With r2SCAN meta-GGA, we obtain for the O_i–H_i complex in bixbyite In2O3 [No. 206] (charge +1, C1 symmetry, local vibrational mode: the highest of 4, mainly a stretch of O-H) (remark: rough, as the stretch pulls hard on its neighbours) a H→D isotope shift of the defect's harmonic vibrational frequency of -698.8 cm-1, a harmonic H/D frequency ratio with the defect's H replaced by D of 1.364 and a harmonic isotopic shift on replacing ¹⁶O with ¹⁸O at a site 1.02 Å from the defect's H of -10.2 cm-1. Calculations on the Mg_Ga–B_Ga complex in GaN (charge -1, C1 symmetry, local vibrational mode: the 8th highest of 8, in a phonon gap) with r2SCAN meta-GGA (remark: its lab check passed, but had no case like this) yield a ¹¹B→¹⁰B isotope shift of the harmonic frequency for the defect's B atom of 4.2 cm-1. With r2SCAN meta-GGA, we obtain for the O_Si defect in Si (charge +1, C2v symmetry, local vibrational mode: the 2nd highest of 2) a ν_harm(¹⁸O) − ν_harm(¹⁶O) for isotopic substitution of the defect O of -4.3 cm-1. Calculations on the C_i–B_Si complex in 4H-CSi [No. 186] (4H polytype, charge 0, Cs symmetry, local vibrational mode: the 5th highest of 5, mostly of atoms other than the defect's C and B, in a phonon gap) with r2SCAN meta-GGA (remark: its lab check passed, but had no case like this) yield a change in harmonic wavenumber when one carbon-12 atom 1.52 Å from the defect's carbon is replaced by carbon-13 of -18.9 cm-1. Calculations on the C_O defect in monoclinic HfO2 (charge +4, at a 3-fold site of O, C1 symmetry, local vibrational mode: the highest of 3, mainly a stretch of O-C) with r2SCAN meta-GGA (remark: its lab check passed, but had no case like this) yield a Δω_harm (¹²C→¹³C at defect C) of -31.1 cm-1 and a harmonic isotopic shift on replacing ¹⁶O with ¹⁸O at a site 1.30 Å from the defect's C of -23.6 cm-1. Calculations on the C_O–Be_Ga complex in beta-Ga2O3 [No. 12] (charge +3, at a 6-fold site of Ga and a 4-fold site of O, C1 but nearly Cs symmetry, local vibrational mode: the 2nd highest of 3) with r2SCAN meta-GGA (remark: its lab check passed, but had no case like this) yield a Δω_harm (¹²C→¹³C at defect C) of -26.4 cm-1. Calculations on the H_i–F_O complex in monoclinic O2Zr [No. 14] (charge 0, at a 3-fold site of O, C1 symmetry, local vibrational mode: the 2nd highest of 3) with r2SCAN meta-GGA yield a H→D isotope shift of the defect's harmonic vibrational frequency of -374.6 cm-1 and a harmonic H/D frequency ratio with the defect's H replaced by D of 1.393. With r2SCAN meta-GGA, we obtain for the C_i defect in alpha-quartz O2Si (charge -1, C1 symmetry, local vibrational mode: the highest of 2, mainly a stretch of O-C) (remark: its lab check passed, but had no case like this) a Δω_harm (¹²C→¹³C at defect C) of -24.2 cm-1 and a harmonic isotopic shift on replacing ¹⁶O with ¹⁸O at a site 1.34 Å from the defect's C of -27.0 cm-1. With r2SCAN meta-GGA, we obtain for the P_Si–C_Si complex in beta-N4Si3 (charge -3, C1 symmetry, local vibrational mode: the 3rd highest of 5 found about its light atoms, in a phonon gap) (remark: its lab check passed, but had no case like this; the defect has a further local mode, which wasn't calculated; further local modes may be missing) a Δω_harm (¹²C→¹³C at defect C) of -6.3 cm-1. Calculations on F on O's site next to interstitial H in HfSiO4 [I41/amd] (charge 0, C1 symmetry, local vibrational mode: the highest of 4, mainly a stretch of Si-H) with r2SCAN meta-GGA yield a H→D isotope shift of the defect's harmonic vibrational frequency of -662.1 cm-1, a harmonic H/D frequency ratio with the defect's H replaced by D of 1.391 and a ²⁸Si→³⁰Si isotope shift of the harmonic frequency for one Si atom 1.45 Å from the defect's H of -2.4 cm-1. Calculations on the H_i–C_Al complex in α-Al2O3 [No. 167] (charge 0, C3 symmetry, local vibrational mode: the highest of 4, mainly a stretch of C-H) with r2SCAN meta-GGA yield a H→D isotope shift of the defect's harmonic vibrational frequency of -978.4 cm-1, a harmonic H/D frequency ratio with the defect's H replaced by D of 1.364 and a Δω_harm (¹²C→¹³C at defect C) of -10.0 cm-1. Calculations on the N_S–Cl_S complex in 2H-S2W (2H polytype, at the measured lattice, charge 0, C3v symmetry, local vibrational mode: the highest of 3, 2-fold degenerate) with r2SCAN meta-GGA yield a harmonic ¹⁴N → ¹⁵N isotope shift for the defect N atom of -20.4 cm-1. With r2SCAN meta-GGA, we obtain for the H_i–B_Mg complex in MgO (charge 0, C3v symmetry, local vibrational mode: the 3rd highest of 4) (remark: its lab check passed, but had no case like this) a H→D isotope shift of the defect's harmonic vibrational frequency of -23.2 cm-1, a harmonic H/D frequency ratio with the defect's H replaced by D of 1.027 and a ¹¹B→¹⁰B isotope shift of the harmonic frequency for the defect's B atom of 27.9 cm-1. With r2SCAN meta-GGA, we obtain for the Si_Hf–C_O complex in HfO4Zr [No. 7] (polar orthorhombic phase, Hf and Zr in alternate (001) planes, charge +4, at a 4-fold site of O, C1 symmetry, local vibrational mode: the 2nd highest of 5, mainly a stretch of O-C) (remark: its lab check passed, but had no case like this) a Δω_harm (¹²C→¹³C at defect C) of -36.3 cm-1 and a harmonic isotopic shift on replacing ¹⁶O with ¹⁸O at a site 1.28 Å from the defect's C of -23.4 cm-1. With r2SCAN meta-GGA, we obtain for the Si_Ga–N_O complex in GaInO4Zn [No. 10] (Ga and Zn ordered in rows, charge +1, C1 symmetry, local vibrational mode: the 4th highest of 4) (remark: its lab check passed, but had no case like this) a Δω_harm (²⁸Si→³⁰Si at defect Si) of -6.1 cm-1, a harmonic ¹⁴N → ¹⁵N isotope shift for the defect N atom of -5.8 cm-1 and a harmonic isotopic shift on replacing ¹⁶O with ¹⁸O at a site 1.69 Å from the defect's Si of -22.4 cm-1. With r2SCAN meta-GGA, we obtain for B on Ga's site in zinc-blende GaAs [F-43m] (charge 0, Td symmetry, local vibrational mode: the only one, 3-fold degenerate) a ¹¹B→¹⁰B isotope shift of the harmonic frequency for the defect's B atom of 22.4 cm-1.